| crystal | functional | remark | single-step enthalpy barrier at 298 K [kJ mol⁻¹] |
|---|---|---|---|
| gas-phase reaction Sb(NEt2)3 → Sb(NHEt)(NEt2)2 + C2H4 | CCSD(T)//PBE0-D3(BJ) | not checked against measurements | 258.2 |